Simulation summary

1. monoclinic AlY$_{2}$Te$_{2}$I$_{5}$ (C2/m): r2SCAN0 calculated VBM–CBM gap 3.8 eV